Calculated properties

compound, space group, system, functional, remark, result
TaC/AlN/GaN heterostructure at +0% strain with 12 monolayers of AlN and In in atomic layer 4 of the channel, -, -, LDA, planes in order from the GaN, carrier density per unit area 24.8 10¹²/cm²; average barrier height 2.15 eV; minimum nitride-plane buckling 0.55 Å; depth of the 2DEG 7.44 Å; sub-band splitting 1.01 eV
PbCs2B6O12, R-3c, (0001) surface, r²SCAN+rVV10, -, surface energy σ 0.25 J/m^2
"Ru3Au/Ru(0001) at −1% strain, 150 °C, 100 Pa", -, -, PBE, -, lowest second-layer exchange energy 2.07 eV; activation energy for O + H 1.57 eV; activation energy for OH + H 1.19 eV; cleaning time (log10 of the value in seconds) 5.30
Zr7Pd13, C2/m, -, BEEF-vdW, -, magnetic moment per atom 0.00 μB per atom